Computed values

formula, case, theory, remark, result
α-cristobalite SiO2(101) surface with 4.9 single silanol groups/nm², "reaction O-H* + SiH3(NMe2) → O-SiH3* + HNMe2 (first ligand exchange), simulation box cross-sectional area: 1.63 nm2", transition-state theory on HSE06-D3(BJ)//r²SCAN+rVV10, r2SCAN+rVV10 missed its lab check on barriers, "log10 of the rate of crossing the barrier in s⁻¹ (from the gas at 1 Torr, per free site, 100 °C) 3.5; log10 of the rate of crossing the barrier in s⁻¹ (from the gas at 1 Torr, per free site, 200 °C) 2.7; log10 of the rate of crossing the barrier in s⁻¹ (from the gas at 1 Torr, per free site, 300 °C) 2.2; log10 of the rate of crossing the barrier in s⁻¹ (from the gas at 1 Torr, per free site, 400 °C) 1.9; log10 of the rate constant of crossing the barrier in s⁻¹ (from the adsorbed state, 100 °C) 5.5; log10 of the rate constant of crossing the barrier in s⁻¹ (from the adsorbed state, 200 °C) 6.7"
otherwise H-covered Si(110), "reaction C2H2(g) → C2H2* (addition to dangling bonds; one C atom bonds to each site) at two top atoms that surface each other across a trough (bare Ge and bare Ge), 1.25 nm² cell", transition-state theory on rev-vdW-DF2//r²SCAN+rVV10, r2SCAN+rVV10 missed its lab check on barriers; a lower path may exist, "log10 of the rate of crossing the barrier in s⁻¹ (from the gas at 1 Torr, per free site, 400 °C) 4.4; log10 of the rate of crossing the barrier in s⁻¹ (from the gas at 1 Torr, per free site, 600 °C) 4.4; log10 of the rate of crossing the barrier in s⁻¹ (from the gas at 1 Torr, per free site, 800 °C) 4.4; log10 of the rate of crossing the barrier in s⁻¹ (from the gas at 1 Torr, per free site, 1000 °C) 4.5"
"H-covered 4H-SiC(0001) with bilayer steps, apart from the reacting sites", "reaction AlCl3(g) → AlCl2* + Cl* (dissociative adsorption) at two neighbouring atoms of a step's edge (bare C and bare C), slab model with a 2.62 nm² lateral cell", transition-state theory on RPBE//r²SCAN+rVV10, r2SCAN+rVV10 missed its lab check on barriers; a higher saddle may lie on the way; a spin crossing wasn't calculated; the saddle covers only a later part of the step, "log10 of the rate of crossing the barrier in s⁻¹ (from the gas at 1 Torr, per free site, 1600 °C) 1.3; log10 of the rate constant of crossing the barrier in s⁻¹ (from the start of the path, 1100 °C) 11.6; log10 of the rate constant of crossing the barrier in s⁻¹ (from the start of the path, 1350 °C) 11.7; log10 of the rate constant of crossing the barrier in s⁻¹ (from the start of the path, 1600 °C) 11.8"
Si(100)-2×1 with the dangling bond of every dimer atom saturated by one Cl, "etch step (*Si)2(*SiCl)SiCl + HCl(g) → (*Si)2SiCl2 + *SiHCl (HCl breaking the Si-Si dimer bond; biaxially strained by -2%), simulation box with 1.14 nm² in-plane area", transition-state theory on rev-vdW-DF2//r²SCAN+rVV10, r2SCAN+rVV10 missed its lab check on barriers, "log10 of the rate of crossing the barrier in s⁻¹ (from the gas at 1 Torr, per free site, 25 °C) -22.9; log10 of the rate of crossing the barrier in s⁻¹ (from the gas at 1 Torr, per free site, 250 °C) -12.0; log10 of the rate of crossing the barrier in s⁻¹ (from the gas at 1 Torr, per free site, 600 °C) -6.1; log10 of the rate constant of crossing the barrier in s⁻¹ (from the adsorbed state, 25 °C) -16.7; log10 of the rate constant of crossing the barrier in s⁻¹ (from the adsorbed state, 250 °C) -5.1"
AlN(10-10) surface terminated by one NH2 per top-layer Al and one H per top-layer N, "reaction N-AlMe(OiPr)* + H → N-Al(OiPr)(CH2)* + H2 (hydrogen abstraction by a radical; following N-H* + AlMe2(OiPr) → N-AlMe(OiPr)* + CH4; the grafted Al is bonded to one N and one NH2 of the surface), slab model with a 0.93 nm² lateral cell", transition-state theory on ωB97M-V//r²SCAN+rVV10, not checked against measurements, "log10 of the rate of crossing the barrier in s⁻¹ (from the gas at 1 Torr, per free site, 100 °C) 1.5; log10 of the rate of crossing the barrier in s⁻¹ (from the gas at 1 Torr, per free site, 200 °C) 2.2; log10 of the rate of crossing the barrier in s⁻¹ (from the gas at 1 Torr, per free site, 300 °C) 2.7; log10 of the rate of crossing the barrier in s⁻¹ (from the gas at 1 Torr, per free site, 400 °C) 3.1"
"clean Ge(001)-2×1, strained by −1.5% in its plane", "reaction GeH4(g) → GeH3* + H* (dissociative adsorption) at the two atoms of one dimer (bare Ge and bare Ge), 2.48 nm² cell", transition-state theory on RPBE//r²SCAN+rVV10, r2SCAN+rVV10 missed its lab check on barriers, "log10 of the rate of crossing the barrier in s⁻¹ (from the gas at 1 Torr, per free site, 300 °C) -4.2; log10 of the rate of crossing the barrier in s⁻¹ (from the gas at 1 Torr, per free site, 400 °C) -3.1; log10 of the rate of crossing the barrier in s⁻¹ (from the gas at 1 Torr, per free site, 500 °C) -2.3"
β-Si3N4(0001) surface with 6.0 NH2/nm² and 6.0 NH/nm², "reaction N-SiHCl2* + NH3 → N-SiHCl(NH2)* + HCl (co-reactant's ligand exchange; following N-H* + SiHCl3 → N-SiHCl2* + HCl; the grafted Si is bonded to one NH of the surface), slab model with a 1.50 nm² lateral cell", transition-state theory on r²SCAN+rVV10, this method missed its lab check on barriers; the products lie above the transition state, "log10 of the rate of crossing the barrier in s⁻¹ (from the gas at 1 Torr, per free site, 100 °C) 2.4; log10 of the rate of crossing the barrier in s⁻¹ (from the gas at 1 Torr, per free site, 200 °C) 2.3; log10 of the rate of crossing the barrier in s⁻¹ (from the gas at 1 Torr, per free site, 300 °C) 2.3; log10 of the rate of crossing the barrier in s⁻¹ (from the gas at 1 Torr, per free site, 400 °C) 2.3; log10 of the rate constant of crossing the barrier in s⁻¹ (from the adsorbed state, 100 °C) 10.1; log10 of the rate constant of crossing the barrier in s⁻¹ (from the adsorbed state, 200 °C) 10.9"
bare rutile TiO2(110), "etch step CH2F2(g) → CH2F (on 1 O and 1 Ti) + F (on 1 Ti) (CH2F2 breaking its C-F bond), 1.15 nm² cell", transition-state theory on HSE06-D3(BJ)//r²SCAN+rVV10, not checked against measurements; sensitive to the slab's thickness, "log10 of the rate of crossing the barrier in s⁻¹ (from the gas at 1 Torr, per free site, 25 °C) -16.1; log10 of the rate of crossing the barrier in s⁻¹ (from the gas at 1 Torr, per free site, 250 °C) -8.6; log10 of the rate of crossing the barrier in s⁻¹ (from the gas at 1 Torr, per free site, 600 °C) -4.4; log10 of the rate constant of crossing the barrier in s⁻¹ (from the adsorbed state, 25 °C) -14.4; log10 of the rate constant of crossing the barrier in s⁻¹ (from the adsorbed state, 250 °C) -2.8; log10 of the rate constant of crossing the barrier in s⁻¹ (from the adsorbed state, 600 °C) 3.5"
NiCl2(10-14) surface, "ligand transfer Cl* + HI → I* + HCl, which hands I to a top Ni atom (originally bonded to 5 Cl), periodic surface cell, 1.44 nm² in area", transition-state theory on r²SCAN+rVV10, this method missed its lab check on barriers; the saddle may be that of another motion, "log10 of the rate of crossing the barrier in s⁻¹ (from the gas at 1 Torr, per free site, 150 °C) -5.5; log10 of the rate of crossing the barrier in s⁻¹ (from the gas at 1 Torr, per free site, 250 °C) -4.0; log10 of the rate of crossing the barrier in s⁻¹ (from the gas at 1 Torr, per free site, 350 °C) -2.9; log10 of the rate constant of crossing the barrier in s⁻¹ (from the adsorbed state, 150 °C) -0.5; log10 of the rate constant of crossing the barrier in s⁻¹ (from the adsorbed state, 250 °C) 1.8; log10 of the rate constant of crossing the barrier in s⁻¹ (from the adsorbed state, 350 °C) 3.4"
"fluorinated wurtzite ZnO(10-10), with 11.9 F per nm²", "ligand transfer F* + SiHCl(CH3)2 → Cl* + SiHF(CH3)2, which hands Cl to a top Zn atom (originally bonded to 4 F and 1 O), 1.34 nm² cell", transition-state theory on r²SCAN+rVV10, "this method missed its lab check on barriers; a lower path may exist; the surface is metastable, as it has a lower form", "log10 of the rate of crossing the barrier in s⁻¹ (from the gas at 1 Torr, per free site, 150 °C) 1.2; log10 of the rate of crossing the barrier in s⁻¹ (from the gas at 1 Torr, per free site, 250 °C) 1.1; log10 of the rate of crossing the barrier in s⁻¹ (from the gas at 1 Torr, per free site, 350 °C) 1.1; log10 of the rate constant of crossing the barrier in s⁻¹ (from the adsorbed state, 150 °C) 6.1; log10 of the rate constant of crossing the barrier in s⁻¹ (from the adsorbed state, 250 °C) 7.3; log10 of the rate constant of crossing the barrier in s⁻¹ (from the adsorbed state, 350 °C) 8.1"
bare a-InGaZnO4 slab, "etch step *In + *OH + HBr(g) → *In-Br + H2O(g) (HBr turning OH into H2O, with its Br going to In; once the site has reacted with 1 HBr), periodic surface cell, 1.16 nm² in area", transition-state theory on RPBE//r²SCAN+rVV10, not checked against measurements; one patch of a glass that a learned potential made; the reference surface relaxed to a lower form, "log10 of the rate of crossing the barrier in s⁻¹ (from the gas at 1 Torr, per free site, 25 °C) -0.3; log10 of the rate of crossing the barrier in s⁻¹ (from the gas at 1 Torr, per free site, 250 °C) 0.7; log10 of the rate of crossing the barrier in s⁻¹ (from the gas at 1 Torr, per free site, 600 °C) 1.4; log10 of the rate constant of crossing the barrier in s⁻¹ (from the adsorbed state, 25 °C) 7.6"
"otherwise H-covered Si0.25Ge0.75(001)-2×1, strained to the lattice of Si (−3.0%)", "reaction Si2H6(g) → SiH3* + SiH3* (dissociative adsorption) at the two atoms of one dimer (bare Si and bare Si), 2.36 nm² cell", transition-state theory on RPBE//r²SCAN+rVV10, r2SCAN+rVV10 missed its lab check on barriers; one random arrangement of the alloy, "log10 of the rate of crossing the barrier in s⁻¹ (from the gas at 1 Torr, per free site, 300 °C) -6.6; log10 of the rate of crossing the barrier in s⁻¹ (from the gas at 1 Torr, per free site, 400 °C) -5.3; log10 of the rate of crossing the barrier in s⁻¹ (from the gas at 1 Torr, per free site, 500 °C) -4.4"